{"compound": "Cl interstitial at the NiSi0.5Ge0.5/Si0.5Ge0.5 interface with NiSi0.5Ge0.5(10-1) ∥ Si0.5Ge0.5(111)", "system": "incorporated dose: 1.88x10^14 at/cm2", "method": "HSE06 hybrid DFT", "remark": "an idealized interface; the same calculation in r2SCAN failed its lab check", "impurity segregation energy (interface minus bulk Si0.5Ge0.5) [eV]": -2.17, "impurity segregation energy (interface minus bulk NiSi0.5Ge0.5) [eV]": -3.64, "energy of partitioning from Si0.5Ge0.5 into NiSi0.5Ge0.5 [eV]": 1.47, "ΔφBn, doped minus clean interface [eV]": 0.29}
{"compound": "Na (interstitial) at the boundary between the Si0.5Ge0.5 layer and the underlying Si(110)", "system": "incorporated dose: 1.19x10^14 at/cm2", "method": "r2SCAN meta-GGA", "remark": "the alloy is an ordered stand-in", "ΔE_seg (bulk Si → interface) [eV]": -0.27, "impurity segregation energy (interface minus bulk Si0.5Ge0.5) [eV]": 0.00, "dopant energy difference (Si0.5Ge0.5 interior minus Si interior) [eV]": -0.27}
{"compound": "interfacial Se occupying the Si site in the C54-TiSi2(111)/Si(001) contact", "system": "incorporated dose: 0.56x10^14 at/cm2", "method": "r2SCAN meta-GGA", "remark": "an idealized interface; this method failed its lab check", "ΔE_seg (bulk Si → interface) [eV]": -2.02, "segregation energy referenced to the C54-TiSi2 interior (negative favours the interface) [eV]": -0.69, "ΔφBn, doped minus clean interface [eV]": 0.01}
{"compound": "Ga substituting for Ge or Si at the PtSi(110)/Si0.5Ge0.5(111) interface", "system": "incorporated dose: 0.63x10^14 at/cm2", "method": "r2SCAN meta-GGA", "remark": "an idealized interface; this method failed its lab check", "impurity segregation energy (interface minus bulk Si0.5Ge0.5) [eV]": -0.79, "impurity segregation energy (interface minus bulk PtSi) [eV]": 0.07}
{"compound": "S substituting for Ge or Si at the NiSi0.5Ge0.5(10-1)/Si0.5Ge0.5(111) interface", "system": "incorporated dose: 1.88x10^14 at/cm2", "method": "r2SCAN meta-GGA", "remark": "another sort of site lies lower; an idealized interface; this method failed its lab check", "impurity segregation energy (interface minus bulk Si0.5Ge0.5) [eV]": -2.93, "impurity segregation energy (interface minus bulk NiSi0.5Ge0.5) [eV]": -1.77, "energy of partitioning from Si0.5Ge0.5 into NiSi0.5Ge0.5 [eV]": -1.16, "ΔφBn, doped minus clean interface [eV]": -0.11}
{"compound": "selenium occupying germanium or silicon sites at the interface of silicon grown on (001)-oriented Si0.75Ge0.25", "system": "incorporated dose: 1.66x10^14 at/cm2", "method": "HSE06 hybrid DFT", "remark": "the alloy is an ordered stand-in", "impurity segregation energy (interface minus bulk Si0.75Ge0.25) [eV]": 0.00, "ΔE_seg (bulk Si → interface) [eV]": -0.04, "partitioning energy (bulk Si minus bulk Si0.75Ge0.25) [eV]": 0.04}
{"compound": "interstitial oxygen segregated at the NiSi(010)/Si(001) interface", "system": "incorporated dose: 1.69x10^14 at/cm2", "method": "HSE06 hybrid DFT", "remark": "another sort of site lies lower; an idealized interface; the same calculation in r2SCAN failed its lab check", "ΔE_seg (bulk Si → interface) [eV]": -0.39, "impurity segregation energy (interface minus bulk NiSi) [eV]": -3.12, "dopant energy difference (NiSi interior minus Si interior) [eV]": 2.73, "ΔφBn, doped minus clean interface [eV]": -0.03}
{"compound": "interstitial copper segregated at the TiSi(111)/Si(001) interface", "system": "incorporated dose: 1.12x10^14 at/cm2", "method": "HSE06 hybrid DFT", "remark": "another sort of site lies lower; a nearly equal site gives another shift; an idealized interface; the same calculation in r2SCAN failed its lab check", "ΔE_seg (bulk Si → interface) [eV]": -1.62, "impurity segregation energy (interface minus bulk TiSi) [eV]": -2.34, "dopant energy difference (TiSi interior minus Si interior) [eV]": 0.72, "ΔφBn, doped minus clean interface [eV]": -0.13}
{"compound": "GeO2/Ge(001) heterojunction with Sn replacing an interfacial Ge atom", "system": "incorporated dose: 0.78x10^14 at/cm2", "method": "r2SCAN meta-GGA", "remark": "an idealized interface; this method failed its lab check", "ΔE_seg (bulk Ge → interface) [eV]": -0.07, "dopant-induced potential step at the GeO2/Ge interface (positive when GeO2 bands rise relative to Ge) [eV]": 0.01}
{"compound": "Cl as an interstitial at the interface of SiO2 on Si(001), graded model", "system": "0.84×10¹⁴ per cm²", "method": "r2SCAN meta-GGA", "remark": "another sort of site lies lower; an idealized interface; this method failed its lab check", "ΔE_seg (bulk Si → interface) [eV]": -1.85, "dopant-induced potential step at the SiO2/Si interface (positive when SiO2 bands rise relative to Si) [eV]": -0.19}
{"compound": "zinc occupying germanium or silicon sites at the interface of silicon grown on (001)-oriented Si0.75Ge0.25", "system": "incorporated dose: 1.66x10^14 at/cm2", "method": "r2SCAN meta-GGA", "remark": "the alloy is an ordered stand-in", "impurity segregation energy (interface minus bulk Si0.75Ge0.25) [eV]": -0.03, "ΔE_seg (bulk Si → interface) [eV]": -0.24, "partitioning energy (bulk Si minus bulk Si0.75Ge0.25) [eV]": 0.20}
{"compound": "interstitially incorporated F at the SiO2/Si(110) boundary, abrupt interface structure", "system": "incorporated dose: 1.59x10^14 at/cm2", "method": "HSE06 hybrid DFT", "remark": "another sort of site lies lower; an idealized interface; this method failed its lab check", "ΔE_seg (bulk Si → interface) [eV]": -1.22, "dopant-induced potential step at the SiO2/Si interface (positive when SiO2 bands rise relative to Si) [eV]": 0.27}
{"compound": "gallium substituted for germanium or silicon at the interface of Si0.75Ge0.25 grown on Si(110)", "system": "incorporated dose: 0.6x10^14 at/cm2", "method": "r2SCAN meta-GGA", "remark": "the alloy is an ordered stand-in", "ΔE_seg (bulk Si → interface) [eV]": -0.12, "impurity segregation energy (interface minus bulk Si0.75Ge0.25) [eV]": 0.01}
{"compound": "Co substituting for Ti at the interface between C49-TiSi2(010) and Si0.5Ge0.5(001)", "system": "incorporated dose: 1.62x10^14 at/cm2", "method": "HSE06 hybrid DFT", "remark": "another sort of site lies lower; an idealized interface; the same calculation in r2SCAN failed its lab check", "segregation energy from bulk C49-TiSi2 [eV]": -1.65, "ΔφBn, doped minus clean interface [eV]": -0.03}
{"compound": "Zn in place of Ge or Si at the interface of Si0.5Ge0.5 on Si(001)", "system": "1.69×10¹⁴ per cm²", "method": "HSE06 hybrid DFT", "remark": "the alloy is an ordered stand-in", "ΔE_seg (bulk Si → interface) [eV]": -0.52, "impurity segregation energy (interface minus bulk Si0.5Ge0.5) [eV]": 0.07, "dopant energy difference (Si0.5Ge0.5 interior minus Si interior) [eV]": -0.59}
{"compound": "Sb replacing Si at the interface between Si(001) and SiO2, dimer interface model", "system": "incorporated dose: 0.84x10^14 at/cm2", "method": "r2SCAN meta-GGA", "remark": "a nearly equal site gives another shift; an idealized interface; this method failed its lab check", "ΔE_seg (bulk Si → interface) [eV]": -0.14}
{"compound": "hydrogen in an interstitial site at the interface of a CoSi2(001) film on Si(001), the interface having half a plane of Co atoms", "system": "incorporated dose: 1.69x10^14 at/cm2", "method": "HSE06 hybrid DFT", "remark": "the contact is strongly strained; an idealized interface; the same calculation in r2SCAN failed its lab check", "ΔE_seg (bulk Si → interface) [eV]": -2.09, "impurity segregation energy (interface minus bulk CoSi2) [eV]": -0.95, "dopant energy difference (CoSi2 interior minus Si interior) [eV]": -1.13}
{"compound": "B in place of Ge or Si at the interface of Ge on Si(111)", "system": "1.95×10¹⁴ per cm²", "method": "r2SCAN meta-GGA", "ΔE_seg (bulk Si → interface) [eV]": -0.48, "ΔE_seg (bulk Ge → interface) [eV]": 0.11, "partition energy ΔE_part (in Ge relative to in Si) [eV]": -0.59}
{"compound": "Te_Si at the C49-TiSi2(021)/Si(110) interface", "system": "incorporated dose: 1.19x10^14 at/cm2", "method": "r2SCAN meta-GGA", "remark": "the contact is strongly strained; the reference site may not be converged; an idealized interface; this method failed its lab check", "ΔE_seg (bulk Si → interface) [eV]": -2.46, "segregation energy from bulk C49-TiSi2 [eV]": -2.00, "energy of the impurity in bulk C49-TiSi2 with respect to bulk silicon [eV]": -0.45}
{"compound": "In in place of Si at the interface of ScSi(010) on Si(001)", "system": "1.69×10¹⁴ per cm²", "method": "HSE06 hybrid DFT", "remark": "a nearly equal site gives another shift; the reference site may not be converged; a lone dopant may differ; an idealized interface; the same calculation in r2SCAN failed its lab check", "ΔE_seg (bulk Si → interface) [eV]": -1.13, "impurity segregation energy (interface minus bulk ScSi) [eV]": -0.90, "dopant energy difference (ScSi interior minus Si interior) [eV]": -0.24}
{"compound": "phosphorus substituted for germanium or silicon at the interface of Si0.5Ge0.5 grown on Si(110)", "system": "incorporated dose: 0.6x10^14 at/cm2", "method": "r2SCAN meta-GGA", "remark": "the alloy is an ordered stand-in", "ΔE_seg (bulk Si → interface) [eV]": -0.01, "impurity segregation energy (interface minus bulk Si0.5Ge0.5) [eV]": 0.02}
{"compound": "Mg substituting for Ga at the As-terminated ErAs(001)/GaAs(001) interface", "system": "incorporated dose: 0.78x10^14 at/cm2", "method": "r2SCAN meta-GGA", "remark": "an idealized interface; this method failed its lab check on Si and Ge", "impurity segregation energy (interface minus bulk GaAs) [eV]": -0.18}
{"compound": "H_i at the TiN(111)/Si(111) interface", "system": "incorporated dose: 0.65x10^14 at/cm2", "method": "r2SCAN meta-GGA", "remark": "another sort of site lies lower; the contact is strongly strained; an idealized interface; this method failed its lab check", "ΔE_seg (bulk Si → interface) [eV]": -2.29, "impurity segregation energy (interface minus bulk TiN) [eV]": -3.19}
{"compound": "Be in place of Ga at the interface of Pt(001) on GaN(0001)", "system": "1.42×10¹⁴ per cm²", "method": "r2SCAN meta-GGA", "remark": "the reference site may not be converged; a lone dopant may differ; an idealized interface; this method failed its lab check on Si and Ge", "impurity segregation energy (interface minus bulk GaN) [eV]": -0.59}
{"compound": "interfacial Zr_Ni in NiSi(100)/Si(111)", "system": "incorporated dose: 1.3x10^14 at/cm2", "method": "HSE06 hybrid DFT", "remark": "another sort of site lies lower; the contact is strongly strained; an idealized interface; the same calculation in r2SCAN failed its lab check", "impurity segregation energy (interface minus bulk NiSi) [eV]": -1.27}
{"compound": "Al substituting for Si at the TiSi(101)/Si(001) interface", "system": "incorporated dose: 1.69x10^14 at/cm2", "method": "HSE06 hybrid DFT", "remark": "an idealized interface; the same calculation in r2SCAN failed its lab check", "ΔE_seg (bulk Si → interface) [eV]": -1.43, "impurity segregation energy (interface minus bulk TiSi) [eV]": -1.01, "dopant energy difference (TiSi interior minus Si interior) [eV]": -0.41, "ΔφBn, doped minus clean interface [eV]": 0.10}
{"compound": "selenium substituted for germanium or silicon at the interface of Si0.5Ge0.5 grown on Si(110)", "system": "incorporated dose: 1.19x10^14 at/cm2", "method": "r2SCAN meta-GGA", "remark": "the alloy is an ordered stand-in", "ΔE_seg (bulk Si → interface) [eV]": -0.03, "impurity segregation energy (interface minus bulk Si0.5Ge0.5) [eV]": 0.00, "dopant energy difference (Si0.5Ge0.5 interior minus Si interior) [eV]": -0.04}
{"compound": "interfacial hydrogen interstitial in the ZrB2(0001)/GaN(0001) contact", "system": "incorporated dose: 2.85x10^14 at/cm2", "method": "r2SCAN meta-GGA", "remark": "the reference site may not be converged; a lone dopant may differ; an idealized interface; this method failed its lab check on Si and Ge", "impurity segregation energy (interface minus bulk GaN) [eV]": -3.12, "impurity segregation energy (interface minus bulk ZrB2) [eV]": -1.85, "energy of partitioning from GaN into ZrB2 [eV]": -1.28}
{"compound": "As substituting for Ge or Si at the NiSi0.5Ge0.5(10-1)/Si0.5Ge0.5(111) interface", "system": "incorporated dose: 0.94x10^14 at/cm2", "method": "r2SCAN meta-GGA", "remark": "an idealized interface; this method failed its lab check", "impurity segregation energy (interface minus bulk Si0.5Ge0.5) [eV]": -1.10, "impurity segregation energy (interface minus bulk NiSi0.5Ge0.5) [eV]": -0.69, "ΔφBn, doped minus clean interface [eV]": 0.01}
{"compound": "interstitially incorporated Ni at the SiO2/Si(110) boundary, abrupt interface structure", "system": "incorporated dose: 0.8x10^14 at/cm2", "method": "r2SCAN meta-GGA", "remark": "an idealized interface; this method failed its lab check", "ΔE_seg (bulk Si → interface) [eV]": -0.11, "dopant-induced potential step at the SiO2/Si interface (positive when SiO2 bands rise relative to Si) [eV]": -0.02}
{"compound": "GeO2/Ge(001) heterojunction with B replacing an interfacial Ge atom", "system": "incorporated dose: 1.55x10^14 at/cm2", "method": "HSE06 hybrid DFT", "remark": "a lone dopant may differ; an idealized interface; this method failed its lab check", "ΔE_seg (bulk Ge → interface) [eV]": -2.44}
{"compound": "substitutional Sb on the As site at the Al0.5Ga0.5As/GaAs(001) interface", "system": "incorporated dose: 1.56x10^14 at/cm2", "method": "r2SCAN meta-GGA", "impurity segregation energy (interface minus bulk GaAs) [eV]": 0.00, "impurity segregation energy (interface minus bulk Al0.5Ga0.5As) [eV]": -0.15, "energy of partitioning from GaAs into Al0.5Ga0.5As [eV]": 0.15, "band offset shift (Al0.5Ga0.5As − GaAs) [eV]": 0.00}